First-principles data

Compound; Space group; System; Theory; Remark; Top optical phonon [cm-1]
rhombohedral scandium aluminum nitride (Sc5Al2N7); #166; (0001) plane strained biaxially by +1.5%; DFT (PBEsol); without LO-TO splitting; 693
TaNbMn; Imma; -; PET-OMat-S (machine-learned potential); without LO-TO splitting; 365
hexagonal Ti2MoS4Se2; #187; -; rVV10; without LO-TO splitting; 377
hexagonal hafnium selenide (HfSe); #187; -; BEEF-vdW; without LO-TO splitting; 208
trigonal Nb4Ti3Mo2 intermetallic; #164; -; MACE-MPA-0 (machine-learned potential); without LO-TO splitting; 250
cubic perovskite CaTiO3; -; -; rigid-ion Morse (force field); without LO-TO splitting; 752
cubic lanthanum aluminum oxide (La6Al2O); #225; ε = +1.5% along [110], all other strain components zero; DFT (r2SCAN); without LO-TO splitting; 274
monoclinic KTlCu4Nb2S8; #6; +2% biaxial strain parallel to (100), zero out-of-plane strain; DFT (PBEsol); without LO-TO splitting; 443
trigonal Cd3Se2Te; #156; (0001) plane strained biaxially by +1.5%; SevenNet-0 (machine-learned potential); without LO-TO splitting; 169
trigonal ordered Ga0.875Al0.125S; #156; -1% axial strain in the [11-20] direction; rVV10; without LO-TO splitting; 439
rhombohedral Ti2V2W3 intermetallic; #166; -; DFT (PBEsol); without LO-TO splitting; 266
monoclinic strontium magnesium sulfide (Sr5MgS6); #12; -; DFT (PBEsol); without LO-TO splitting; 260